Simulation summary

Calculations on W substituting for Al at the Σ3 (112)[1-10] symmetric tilt grain boundary in L12 Al3Sc (one solute atom per 1.64 nm²) with r2SCAN (remark: not checked against measurements; the solute relaxes over 1 Å off that site) yield a segregation energy from a substitutional site in bulk Al3Sc (negative if bound) (most stable site) of -0.69 eV.
Calculations on Co substituting for Sc at the coincidence interface of Al3Sc(111) with Ru(0001) (substituting for Sc 1.8 Å from the interface plane, one solute atom per 0.87 nm², matched at 3:13 surface cells, rotated by 16.1°, Ru strained by 2.7% and 2.7%) with r2SCAN (remark: not checked against measurements; an idealized interface, with no sites tried inside the Ru) yield a segregation energy from a substitutional site in bulk Al3Sc (negative if bound) of -1.47 eV.
With r2SCAN, we obtain for substitutional Sc (for Al) at the Al3Sc/wurtzite-AlN (111)/(000-1) coincidence interface, AlN N-terminated (one antisite atom per 1.16 nm², matched at 4:13 surface cells, rotated by 13.9°, AlN strained by 3.2% and 3.2%) (remark: not checked against measurements; an idealized interface, with no sites tried inside the AlN) a segregation energy from a substitutional site in bulk Al3Sc (negative if bound) (most stable site) of -1.59 eV.
Calculations on an atom of manganese replacing aluminum at the coincidence interface joining the (111) face of Al3Sc to the (0001) face of titanium (one solute atom per 0.87 nm², matched at 1:4 surface cells, rotated by 0°, Ti strained by -1.6% and -1.6%) with RPBE (remark: not checked against measurements; an idealized interface, with no sites tried inside the Ti) yield a segregation energy from a substitutional site in bulk Al3Sc (negative if bound) (most stable site) of 0.16 eV.
With r2SCAN, we obtain for substitutional Ru on Sc sites at the Al3Sc(111)/TaN(0001) interface (WC-type TaN, Ta-terminated) (substituting for Sc 1.4 Å from the interface plane, one solute atom per 0.87 nm², matched at 1:4 surface cells, rotated by 0°, TaN strained by -1.6% and -1.6%) (remark: not checked against measurements; an idealized interface, with no sites tried inside the TaN) a segregation energy from a substitutional site in bulk Al3Sc (negative if bound) of -1.07 eV.